## bare W(110), C atom (in C8H24N4Ta; bonded to 3 H and N; C-N 1.46 Å) of reacted Ta(NMe2)5 (split into C8H24N4Ta (on W) and C2H6N (on W)), coverage 0.88 per nm²
RPBE ΔSCF on r²SCAN+rVV10 geometries results
remark: not checked against measurements; other products may be lower
C 1s XPS chemical shift vs. C bonded to 3 H and N in gas-phase Ta[N(CH3)2]5 (adsorbate-free surface work function added): -0.40 eV

## amorphous InGaZnO_x (In/Ga/Zn molar ratio 1/4/1), Ga atom (bonded to 5 O; 2.61 Å from the defect) at interstitial H (charge -1; as H on metal; nearest metals Ga at 1.5 Å, Ga at 2.6 Å, Ga at 2.6 Å, In at 2.9 Å and Zn at 3.2 Å)
HSE06 on r²SCAN geometries results
remark: such values missed their lab check; a learned potential made the glass; usually not the lowest form at this charge; includes a lasting rearrangement of the glass
⁷¹Ga C_Q: 20.8 MHz

## cubic rocksalt (B1) ZnO doped with hafnium on 2.08% of the cation sites, charge-balanced by vacancies on 2.08% of the cation sites, stress-free, one quasi-random Zn46HfO48 cell
DFT (LDA) results
remark: the same calculation in r2SCAN+rVV10 missed its lab check
ΔE vs. wurtzite (B4): 171.6 meV per formula unit

## H2* dissociation to 2 H* on Mo(321) + 1.8 PhEt/nm², 1.67 nm² cell, PhEt: ethylbenzene
RPBE//rev-vdW-DF2 results
remark: the clean surface's cell may differ in width
TS energy shift, covered minus clean surface, gas-referenced: 0.25 eV

## the gas-phase reaction CuCl → Cu + Cl
a collision-limit estimate on CCSD(T)//PBE0-D3(BJ) with Lindemann falloff results
remark: not checked against measurements; the program warned about an electronic state
decadic logarithm of the maximum rate coefficient in s⁻¹ at 300 °C in 100 Pa of N2: -26.0

## hydrolysis of the W–O bond in the WO3 cluster model WO2(OH)-OWO2OH by H2O in aqueous solution, 2 further explicit waters, in pure water, hydrolysis
ωB97M-V/SMD//B3LYP-D4 results
remark: this method missed its lab check; the change with temperature is unreliable; rough, as its top isn't a saddle; the metal has fewer neighbors than in many solids, so may react far more easily than its film; the metal may hold too few waters; ωB97M-V's barriers on metals are below measured ones; forms with a further bridge, which can be much lower, were left out
Gibbs energy of activation at 80 °C taken as the largest increase from the reactants or any preceding minimum: 24.6 kJ/mol
log10 of the per-bond transition state theory rate in s⁻¹ at 80 °C in pure H2O: 9.2
Gibbs energy of activation at 160 °C taken as the largest increase from the reactants or any preceding minimum: 25.5 kJ/mol
log10 of the per-bond transition state theory rate in s⁻¹ at 160 °C in pure H2O: 9.9

## GaAs, W atom occupying a Ga lattice site, charge +1, spin 1, about Td symmetry, nucleus: Ga with 4 As at 2.45 to 2.49 Å, 4.04 Å from the atom with the most spin, mean of 12 alike
PBEsol on HSE06 geometries results
N↑ − N↓ in the atom's Voronoi cell: 0.024 electrons

## amorphous InGaZnO_x (In/Ga/Zn molar ratio 2/3/1), O atom (bonded to 3 Ga at 1.87 to 1.92 Å), defect-free, quenched sample 8
LAK on r²SCAN geometries results
remark: such values missed their lab check; a learned potential made the glass
¹⁷O quadrupole coupling constant (C_Q): 5.18 MHz